the gas-phase dissociation Hf(SiH3)(NMe2)3 → Hf(NMe2)3 + SiH3 was studied in B2GP-PLYP-D3(BJ)//ωB97X-D3(BJ) (remark: not checked against measurements), where its energy required to break the bond at T = 0 K equals 3.18 eV.

the gas-phase dissociation TeH(NHtBu) → TeH + NHtBu was studied in PBE0-D3(BJ)//ωB97X-D3(BJ) (remark: not checked against measurements), where its energy required to break the bond at T = 0 K equals 1.90 eV.